According to LDA, wurtzite AlN with Be on 8.33% of the cation sites and Hf on 8.33% of the cation sites (stress-free, one quasi-random Al40Be4Hf4N48 cell) has a piezoelectrically stiffened longitudinal sound velocity along the c axis of 8.99 km/s.
At the HSE06-D3(BJ)//r2SCAN+rVV10 level, the reaction [C6H5N]H* + Mo(NMe2)4 → [C6H5N]Mo(NMe2)3* + HNMe2 (Mo(NMe2)4 = tetrakis(dimethylamido)molybdenum) at a full inhibitor layer of aniline (bound by aniline + OH* → C6H6N* + H2O; 4.5 per nm²), less one molecule per cell, on OH-terminated amorphous Al2O3 (7.2 OH nm⁻²) (1.11 nm² cell) (remark: not checked against measurements; an unconfirmed saddle; its electronic state is in doubt; one patch of a glass that a learned potential made; the slab has a lower form) shows a TS energy relative to separated reactants of 1.82 eV and an activation barrier from the adsorbed state of 2.61 eV.
At the r2SCAN ΔSCF on r2SCAN+rVV10 geometries level, a C atom (in a molecule with no bond to the surface; bonded to 2 H and 2 C) of intact adsorbed Si(nPr)(OMe)3 on a-SiO2 (4.1 Si-CH3/nm²) (coverage 0.69 per nm²) (remark: not checked against measurements; one small patch, and a learned potential made the glass) shows a core-level C 1s binding-energy shift (relative to C bonded to 2 H and 2 C in gaseous Si(nPr)(OMe)3) of -0.99 eV, an initial-state part of the C 1s shift (relative to C bonded to 2 H and 2 C in gaseous Si(nPr)(OMe)3) of -0.29 eV and a final-state (screening) part of the C 1s shift (relative to C bonded to 2 H and 2 C in gaseous Si(nPr)(OMe)3) of -0.70 eV.
At the rev-vdW-DF2 level, the surface step CHCHCO* + O* → CCHCO* + OH* on the (111) face of rhodium (remark: this method missed its lab check) shows an activation energy E_a (reference: reactants adsorbed separately) of 1.35 eV.